SevenNet-l3i5 (machine-learned potential) run on In4CO4 (Cmc21) finished: lowest q = 0 optical phonon frequency ν_opt (minus sign if imaginary) = 48.46 cm⁻¹
PET-OMat-S (machine-learned potential) run on Hf4TiMo (Amm2, No. 38) finished: lowest q = 0 optical phonon frequency ν_opt (minus sign if imaginary) = 51.97 cm⁻¹
GGA-PBEsol run on SnZrO3 (P4mm) finished: lowest q = 0 optical phonon frequency ν_opt (minus sign if imaginary) = -119.9 cm⁻¹
BEEF-vdW run on HfPtSSe3 (Pm) finished: lowest q = 0 optical phonon frequency ν_opt (minus sign if imaginary) = 62.49 cm⁻¹
PET-OMAD-S (machine-learned potential) run on Mg3ZnHg2S4Se2 (P1, No. 1) finished: lowest q = 0 optical phonon frequency ν_opt (minus sign if imaginary) = 30.47 cm⁻¹
GAM run on NaIn2Cl3 (Immm, No. 71) finished: lowest q = 0 optical phonon frequency ν_opt (minus sign if imaginary) = -42.84 cm⁻¹, ⟨ε_∞⟩ = 3.908, isotropically averaged refractive index n(λ → ∞) = 1.977
PET-OMat-S (machine-learned potential) run on Nb2Ti3N5 (P-6m2, No. 187) finished: lowest q = 0 optical phonon frequency ν_opt (minus sign if imaginary) = 96.40 cm⁻¹
GFN1-xTB (tight binding) run on In2Al3NP4 (R3m, No. 160) finished: lowest q = 0 optical phonon frequency ν_opt (minus sign if imaginary) = 33.58 cm⁻¹
HSE run on LiLaSe2 (R-3m, No. 166) finished: lowest q = 0 optical phonon frequency ν_opt (minus sign if imaginary) = 102.3 cm⁻¹
r2SCAN+rVV10 run on ordered Hf0.8Zr0.2S1.6Te0.4 (P3m1, No. 156) finished: lowest q = 0 optical phonon frequency ν_opt (minus sign if imaginary) = 12.65 cm⁻¹
SevenNet-l3i5+D3(BJ) (machine-learned potential) run on Cs2TiI3Cl3 (Fmm2, No. 42) finished: lowest q = 0 optical phonon frequency ν_opt (minus sign if imaginary) = 14.80 cm⁻¹
PET-OMat-S (machine-learned potential) run on CaHgAl4Ge2 (R-3m, No. 166) finished: lowest q = 0 optical phonon frequency ν_opt (minus sign if imaginary) = 33.07 cm⁻¹